{"compound": "monoclinic HfO2", "space_group": "P21/c", "system": "interstitial Ru, charge +1, spin 1/2, about Ci symmetry, nucleus: Hf with 7 O at 2.03 to 2.28 Å, 4.72 Å from the atom with the most spin, mean of 2 alike", "method": "HSE06 hybrid DFT", "Voronoi spin population of the atom [electrons]": 0.006, "N_d↑ − N_d↓ in the atom's PAW sphere [electrons]": 0.006}
{"compound": "Si", "system": "manganese on a lattice site, charge +1, spin 1, about Td symmetry, nucleus: Si with 4 Si at 2.36 Å, 5.95 Å from the atom with the most spin, mean of 12 alike", "method": "PBEsol on HSE06 geometries", "remark": "may be spin-contaminated", "Voronoi spin population of the atom [electrons]": -0.014}
{"compound": "4H-SiC", "system": "tungsten-for-silicon substitution, 4H polytype, charge +1, spin 1/2, on the quasi-cubic site of Si, about Cs symmetry, nucleus: W with 4 C at 1.98 to 2.01 Å, part of the defect and with the most spin", "method": "r²SCAN on HSE06 geometries", "Voronoi spin population of the atom [electrons]": 0.684}